Calculations on InNb3O9 in P2_1, no. 4 with DFT-PBEsol yield a bulk modulus B0 of 92 GPa.